DFT results

Task: estimate the r2SCAN result for Tl₆Si₂O₇ in P3̄.
Answer: electron mass (in the ab plane) 0.36 m_e and electron mass (along c) 0.78 m_e

Q: What does r2SCAN+rVV10 give for C₅H₆CdCl₃N₃O₂ in C2/c?
A: The electron mass (along b) is 4.2 m_e and the electron mass (along c) is 7.5 m_e.

Q: What does r2SCAN+rVV10 give for Tl₃CeSb₂Se₆ in C2/m?
A: The electron mass (at 7° from [10−1]) is 0.13 m_e, the electron mass (along b) is 0.34 m_e and the electron mass (at 11° from [101]) is 0.36 m_e.

Q: What does r2SCAN+U give for copper iron vanadium oxide (CuFeV₄O₁₂) in C2?
A: The electron mass (at 5° from c) is 4.8 m_e, the electron mass (along b) is 7.8 m_e and the electron mass (at 5° from the normal to the bc plane) is 25 m_e.

Q: What does r2SCAN give for radium lanthanum tantalum oxide (Ra₂LaTaO₆) in C2/m?
A: The electron mass (along b) is 0.54 m_e, the electron mass (at 3° from c) is 0.55 m_e and the electron mass (at 3° from the normal to the bc plane) is 1.9 m_e.

Task: estimate the r2SCAN result for zirconium disulfide in P2₁/m.
Answer: electron mass (at 4° from c) 0.22 m_e, electron mass (at 4° from the normal to the bc plane) 1.4 m_e and electron mass (along b) 1.5 m_e

Task: estimate the r2SCAN+rVV10 result for potassium bismuth mercury sulfide (KBiHgS₃) in P2₁/m.
Answer: electron mass (along b) 0.21 m_e, electron mass (at 9° from the normal to the bc plane) 1.3 m_e and electron mass (at 9° from c) 4.3 m_e

Q: What does r2SCAN+rVV10 give for C₁₀H₂₈Cl₄P₄Si in P1̄?
A: The electron mass (at 3° from [1−11]) is 0.98 m_e, the electron mass (at 12° from [111]) is 1.4 m_e and the electron mass (at 17° from [10−1]) is 6.8 m_e.

Q: What does r2SCAN give for thallium titanium oxide (Tl₂TiO₃) in Pnma?
A: The electron mass (along c) is 0.30 m_e, the electron mass (along a) is 0.46 m_e and the electron mass (along b) is 0.71 m_e.

Q: What does r2SCAN give for sodium silver zirconium sulfide (NaAgZrS₃) in P2₁/m?
A: The electron mass (along b) is 0.62 m_e and the electron mass (along c) is 3.4 m_e.

Task: estimate the r2SCAN+U result for MnTiWO6 in P-31c.
Answer: electron mass (in the ab plane) 3.2 m_e and electron mass (along c) 9.5 m_e

Task: estimate the r2SCAN result for Hf₂ON₂ in P1.
Answer: electron mass (at 24° from a) 0.62 m_e, electron mass (at 9° from [11−1]) 0.66 m_e and electron mass (at 27° from the normal to the ac plane) 0.69 m_e

Q: What does r2SCAN+rVV10 give for strontium zinc bismuth phosphide (Sr₂ZnBiP) in P2₁/m?
A: The electron mass (along b) is 0.49 m_e, the electron mass (at 11° from the normal to the bc plane) is 0.56 m_e and the electron mass (at 11° from c) is 1.1 m_e.

Q: What does r2SCAN give for LiGaSiO₄ in Pna2₁?
A: The electron mass (along a) is 0.46 m_e, the electron mass (along c) is 0.50 m_e and the electron mass (along b) is 0.52 m_e.

Task: estimate the r2SCAN+U result for sodium scandium vanadium oxide (Na₂Sc₂VO₆) in C2/m.
Answer: electron mass (at 9° from c) 11 m_e, electron mass (at 9° from the normal to the bc plane) 16 m_e and electron mass (along b) 22 m_e

Task: estimate the r2SCAN+rVV10 result for C24H38Br2NiO2P2 in P-1.
Answer: electron mass (at 5° from [110]) 6.1 m_e, electron mass (at 3° from [011]) 17 m_e and electron mass (at 20° from [1−11]) 39 m_e